Simulation summary

crystal  symmetry  theory  Ni–Ni nearest-neighbor distance [Å]  d_NN(Nb–Ni) [Å]  d_NN(Sc–Ni) [Å]
ScNbNi14  P4/mmm  DFT (r2SCAN)  2.45  2.53  2.53